Formula  Space group  Case  Theory  γ_surf [J m⁻²]
InSbS4  P2/m  (001) surface, ending in 2 S over InSb  r2SCAN+rVV10  0.15